First-principles data

- antipolar orthorhombic (Pbca) HfO2 with Al on 12.5% of the cation sites and compensating vacancies on 3.12% of the O sites, with the dopants clustered on neighbouring sites, supercell of Hf28Al4O62, σij = 0 for all components: PBEsol (remark: not checked against measurements) energy relative to the polar orthorhombic Pca2_1 phase -12.5 meV per formula unit
- La4As3 (I-43d), r2SCAN structure: LAK (remark: without dispersion, so weakly bound layers or chains may lie too far apart) ⟨vF⟩ 2.32 ×10⁵ m/s
- Ir on Pt's site beside a vacancy of S in free-standing monolayer 1T-PtS2: dielectric-dependent range-separated hybrid r²SCAN (remark: the defect holds the carrier little better than the perfect sheet does; such values missed their lab check) ε(-1/-2) − Ev 3.34 eV, Ec − ε(-1/-2) -0.18 eV, absolute (-1/-2) transition level (vacuum level = 0) -3.92 eV
- amorphous Si3N4 with 4.3 NH2 and 4.3 NH per nm², reaction Ru(C6H6)(chd) → Ru(C6H6)* + chd (Ru(C6H6)(chd) = (benzene)(1,3-cyclohexadiene)ruthenium) at a full inhibitor layer of acetylacetone (enol) (bound by Hacac + NH2* → C5H7O2* + NH3; 3.4 per nm²), 1.16 nm² cell, gas at 10 Pa: transition-state theory on optB88-vdW//r²SCAN+rVV10 (remark: not checked against measurements; a structure isn't fully relaxed; from a constrained structure, not a true saddle; its edge-sharing tetrahedra may be unusually reactive; one patch of a glass that a learned potential made; other bonds change too; the slab has a lower form; with estimated vibrations) decadic logarithm of the rate coefficient in s⁻¹ for reaction out of the adsorbed state at 250 °C -56.2
- Ru(0001), with a quarter layer of O in hcp hollows (2×2), C atom (bonded to H, O and C, and to Ru of the surface) of intact adsorbed benzaldehyde, coverage 0.99 per nm²: r²SCAN on r²SCAN+rVV10 geometries (remark: a bond of the surface opens) net Bader charge of the carbon atom in the ground state 0.62 e, C Bader charge (core-hole state, incl. hole charge) -0.53 e, Bader electrons gained by the adsorbate upon core-hole creation (overestimates the charge transfer) 0.88
- coherent periodic TiO2/SnO2 multilayer in the anatase structure with (100)-oriented layers, 1 and 1 cation planes in turn, stress-free, space group Pmma, the ideal anatase cell's axes: PBEsol on r²SCAN+rVV10 geometries (remark: this method missed its lab check) electronic dielectric constant along a 5.59, relative permittivity at optical frequencies for E ∥ b 5.14, cc component of the high-frequency dielectric tensor ε∞ 5.07
- one Cl atom replacing one O atom in amorphous In-Ga-Zn oxide (In:Ga:Zn atomic ratio 3:1:1), O site with Ga–O = 1.83 Å and In–O = 2.07, 2.20 Å before defect formation, EF = E_CBM, chemical potentials from ½Cl2 and ½O2: DD-PBE0 (remark: a learned potential made the glass; not checked against measurements; one site in one model; includes a lasting rearrangement of the glass) ΔEf (charge -1) 3.15 eV
- a-HfO2 (6.7 OH/nm²), reaction O-H* + HfCp2Cl2 → O-Hf(C5H5)2Cl* + HCl (HfCp2Cl2 = dichlorobis(cyclopentadienyl)hafnium) at a full inhibitor layer of (dimethylamino)trimethylsilane (bound by SiMe3(NMe2) + H* → SiC3H9* + C2H7N; 2.5 per nm²), 1.19 nm² slab cell, gas phase at 10 Pa: transition-state theory on ωB97M-V//r²SCAN+rVV10 (remark: not checked against measurements; one patch of a glass that a learned potential made; with estimated vibrations) Arrhenius activation energy for reaction from the adsorbed state (250 °C) 1.86 eV, decadic logarithm of the rate coefficient in s⁻¹ for reaction out of the adsorbed state at 250 °C -4.5, log10 γ (γ = reaction probability per collision) at 250 °C -18.2
- oxygen vacancy in amorphous In–Ga–Zn–O (In:Ga:Zn = 3:2:1), mean over 4 sites with 2 In + 1 Ga + 1 Zn around the O site, Fermi level at the conduction band minimum, against ½O2: HSE06 (remark: a learned potential made the glass; not checked against measurements; some of its traps are shallow in r2SCAN, and may ionise in a larger cell) ΔEf (charge 0) 3.92 eV
- gas-phase reaction ZnMe(dmae) → ZnMe + dmae, dmae: 2-dimethylaminoethoxo: a collision-limit estimate on ωB97M-V//PBE0-D3(BJ) (remark: not checked against measurements; unsure, as CCSD(T) disagrees) log10 of an upper bound on the high-pressure rate constant in s⁻¹ at 200 °C -25.8, log10 of an upper bound on the high-pressure rate constant in s⁻¹ at 300 °C -17.9, log10 of an upper bound on the high-pressure rate constant in s⁻¹ at 400 °C -12.4
- ZrO2(-111) (monoclinic, clean surface), ordered monolayer of the phosphonic acid C2H7O3P (R-PO(OH)2 → RPO3H* + H*, R = ethyl, H* on a surface anion), areal density 2.25 nm⁻², 1-molecule supercell: rev-vdW-DF2 (remark: this kind of calculation missed its lab check; such changes were mostly too negative; protons moved, so the layer isn't quite the equation's product) change in work function after coating, taken as the vacuum-level step with band bending neglected -1.19 eV
- gaseous InMe2(nPr), name: dimethyl(propyl)indium: B2GP-PLYP-D3(BJ)//ωB97X-D3(BJ) (remark: not checked against measurements) ionisation energy (vertical) 8.50 eV, adiabatic ionization energy 7.49 eV, adiabatic electron affinity 0.22 eV, vertical detachment energy of the anion 0.94 eV
- gas-phase ion-pair dissociation e⁻ + InF2Cl → InFCl⁺ + F⁻ + e⁻: CCSD(T)//ωB97X-D3(BJ) (remark: not checked against measurements) 0 K thermochemical threshold energy 9.67 eV
- amorphous mixed oxide of indium, gallium and zinc in the atomic proportions 5:1:3, O atom (bonded to 4 In at 2.14 to 2.20 Å), melt-quench model no. 3, without defects: r²SCAN with semicore states (remark: such values missed their lab check; a learned potential made the glass) ¹⁷O NMR quadrupolar coupling parameter C_Q 1.06 MHz
- 2-atom Mo cluster on CH3-terminated Si(111), with one CH3 per top-layer Si atom, lowest-energy structure found, unreacted with the surface: r²SCAN+rVV10 (remark: this method missed its lab check; rests on an intact structure that is metastable against reacting with the surface) formation energy per atom with respect to bulk metal 4.51 eV, E_bind per atom, free-atom reference (positive = stable) 1.48 eV
- an isolated pair of neutral Cr and W atoms, lowest electronic state found, relative to the separate atoms: scalar-relativistic ωB97M-V (remark: not checked against measurements; lacks spin-orbit coupling, which matters here) pair potential V(r) at r = 1.6 Å 2.014 eV, pair potential V(r) at r = 1.8 Å -0.535 eV, pair potential V(r) at r = 2 Å -1.195 eV